First-principles data

r²SCAN+rVV10 run on PbMg5Li3Sb3 [R3m] finished: theoretical density = 4.00 g/cm^3, decomposition energy (negative if stable) = 8 meV atom⁻¹, energy of cohesion = 2.66 eV atom⁻¹
r²SCAN+rVV10 run on InNbRh2 [I4/mmm], (111) face finished: surface energy per unit area = 2.29 J/m²
r2SCAN run on TiZr5N6 [C2/m] finished: γ (most stable face and termination, N-rich limit) = 1.50 J/m²
r2SCAN run on Fe15NiP64 [C2] finished: heat of formation = -0.31 eV atom⁻¹
r²SCAN, without spin-orbit coupling, over all directions run on double perovskite NbInBa2O6 finished: electron band mass = 2.50 m_0
HSE06 run on Hf3Li4S8 [R-3m] finished: calculated Eg (direct) = 1.67 eV
the study of a defect (r²SCAN, against HSE06's band edges) run on TiZnN2 [Pna2_1], Ga(Ti) center finished: E_f(defect) at EF = (EV + EC)/2 for the most favorable chemical potentials = 0.68 eV
r²SCAN+rVV10 run on La4SbTe3 [I4/mmm] finished: shear modulus μ = 29 GPa, elastic modulus (E) = 76 GPa